Simulation summary

crystal & space group & theory & density of states N(E) averaged over approximately E$_{F}$ ± 0.4 eV [states/eV per atom] \\
\hline
AgPd$_{3}$ & Cmmm & SCAN+rVV10 & 1.034 \\